DFT results

Within DFT (r2SCAN), FeNi2 (P2/m) ([010]–[001] shear strain: +5.4%) is found to have a density of states within about 0.2 eV of the Fermi level of 0.751 states/eV per atom, a spin polarisation near the Fermi level of -64.72 % and a largest spin moment on one atom of 2.936 μB.
dihafnium sulfide (Hf2S) (P63/mmc) ([0001]–[11-20] shear strain: +0.75%) was studied in WC, where its density of states within about 0.2 eV of the Fermi level equals 0.472 states/eV per atom.
Sn2AlCo2 (P-3m1) was studied in WC, where its density of states within about 0.2 eV of the Fermi level equals 0.354 states/eV per atom.
silicon ditelluride (SiTe2) (I4/mcm) (3 GPa) was studied in DFT (PBEsol), where its density of states within about 0.2 eV of the Fermi level equals 0.529 states/eV per atom.
Within DFT (PBEsol), Pt3CrY2Si4 (P-4m2) is found to have a density of states within about 0.2 eV of the Fermi level of 0.379 states/eV per atom, a spin polarisation near the Fermi level of 1.04 %, a shear modulus (Hill average) of 63.18 GPa, a Young's modulus (Hill average) of 167.6 GPa, an elastic constant C11 of 238.9 GPa and an elastic constant C12 of 105.2 GPa.
NaCoBa2N (P4/mmm) was studied in r2SCAN+rVV10, where its density of states within about 0.2 eV of the Fermi level equals 0.469 states/eV per atom.
Sn2Si7C (R3m) was studied in hybrid DFT (HSE06), where its density of states within about 0.2 eV of the Fermi level equals 0.046 states/eV per atom.
Sc5HfCu4 (P4/mmm) was studied in AM05, where its density of states within about 0.2 eV of the Fermi level equals 0.860 states/eV per atom.
Within HISS, Hf2MgC (R3m) is found to have a density of states within about 0.2 eV of the Fermi level of 0.429 states/eV per atom and a mean Fermi velocity of 4.871 10⁵ m/s.
CoHf2 (I4/mcm) (same cell size and shape as Ta2Co) was studied in DFT (r2SCAN), where its density of states within about 0.2 eV of the Fermi level equals 1.154 states/eV per atom, its shear modulus (Hill average) equals 21.94 GPa, its Young's modulus (Hill average) equals 63.72 GPa, its elastic constant C11 equals 274.9 GPa, its elastic constant C12 equals 252.3 GPa and its elastic constant C13 equals 177.7 GPa.
Within revTPSS, Mn2Pt3 (I4/mmm) (remark: not the ground state) is found to have a density of states within about 0.2 eV of the Fermi level of 0.578 states/eV per atom, a spin polarisation near the Fermi level of 25.43 % and a largest spin moment on one atom of 3.803 μB.
Cd3Au2Sc2 (R-3m) (-3.6% (0001) biaxial strain, out-of-plane dimension fixed) was studied in AM05, where its density of states within about 0.2 eV of the Fermi level equals 0.429 states/eV per atom.
Ta3B2 (P4/mbm) (+0.5% uniaxial strain along [100]) was studied in DFT (r2SCAN), where its density of states within about 0.2 eV of the Fermi level equals 0.240 states/eV per atom, its energy relative to the unstrained cell equals 0.478 meV/atom and its uniaxial stress, positive in tension equals 2.472 GPa.
PdNO2F6 (Cmmm) was studied in MN15-L, where its density of states within about 0.2 eV of the Fermi level equals 0.517 states/eV per atom, its spin polarisation near the Fermi level equals -93.32 % and its largest spin moment on one atom equals 0.408 μB.
Within TM, Co2W (Fd-3m) is found to have a density of states within about 0.2 eV of the Fermi level of 1.577 states/eV per atom, a spin polarisation near the Fermi level of -23.18 % and a largest spin moment on one atom of 0.644 μB.
Within DFT (PBEsol), Sn2Cu3Pd4 (C2/m) (under biaxial strain of +2% in the (100) plane) is found to have a density of states within about 0.2 eV of the Fermi level of 0.291 states/eV per atom and a mean in-plane stress, positive in tension of 4.574 GPa.
In3Pd2 (P-3m1) (+2.4% (0001) biaxial strain, out-of-plane dimension fixed) was studied in DFT-LDA, where its density of states within about 0.2 eV of the Fermi level equals 0.330 states/eV per atom.
Within TASK, Rh5HfY4 (P4/mmm) is found to have a density of states within about 0.2 eV of the Fermi level of 0.423 states/eV per atom.
AuPd3Mg4 (R-3m) was studied in optB86b-vdW, where its density of states within about 0.2 eV of the Fermi level equals 0.340 states/eV per atom.
Within MS2, CoLaH5 (Immm) (8 GPa) is found to have a density of states within about 0.2 eV of the Fermi level of 0.109 states/eV per atom.
Within HISS, infinite-layer NiLaO2 is found to have a density of states within about 0.2 eV of the Fermi level of 0.040 states/eV per atom, a spin polarisation near the Fermi level of 73.18 % and a largest spin moment on one atom of 0.999 μB.
NbRhAu (I4mm) was studied in HSE12s, where its density of states within about 0.2 eV of the Fermi level equals 0.480 states/eV per atom and its mean Fermi velocity equals 4.484 10⁵ m/s.
Within DFT (r2SCAN), Pd3Ba2O5 (Cmmm) is found to have a density of states within about 0.2 eV of the Fermi level of 0.559 states/eV per atom.
Within vdW-DF-C09, Al3IrTi2 (Cmmm) is found to have a density of states within about 0.2 eV of the Fermi level of 0.662 states/eV per atom.
Within LDA (VWN), cubic trivanadium silicide (+1.5% axial strain in the [111] direction) is found to have a density of states within about 0.2 eV of the Fermi level of 1.525 states/eV per atom.
Within HSE12, Sn3S2Se2Te2 (P3m1) is found to have a density of states within about 0.2 eV of the Fermi level of 0.095 states/eV per atom.
Within DFT (PBEsol), Al2MnTa (P4/mmm) (same cell size and shape as VMnAl2) is found to have a density of states within about 0.2 eV of the Fermi level of 0.534 states/eV per atom, a spin polarisation near the Fermi level of -18.38 %, a shear modulus (Hill average) of 79.20 GPa, a Young's modulus (Hill average) of 209.6 GPa, an elastic constant C11 of 447.8 GPa and an elastic constant C12 of 81.75 GPa.
Within DFT-LDA, Ag3Ta (Fm-3m) is found to have a density of states within about 0.2 eV of the Fermi level of 0.437 states/eV per atom and a mean Fermi velocity of 4.440 10⁵ m/s.
Within hybrid DFT (HSE06), PdNiPt5Si2 (I-4m2) (under biaxial strain of +1% in the (001) plane) is found to have a density of states within about 0.2 eV of the Fermi level of 0.394 states/eV per atom.
Within DFT (r2SCAN), Hf2NbS5Te (P3m1) is found to have a density of states within about 0.2 eV of the Fermi level of 0.368 states/eV per atom.
MgLa3Mn (Pm-3m) was studied in rSCAN, where its density of states within about 0.2 eV of the Fermi level equals 1.218 states/eV per atom.
Within DFT (PBEsol), Co7In (Fm-3m) (at 5 GPa) is found to have a density of states within about 0.2 eV of the Fermi level of 1.518 states/eV per atom, a spin polarisation near the Fermi level of -74.22 % and a largest spin moment on one atom of 1.584 μB.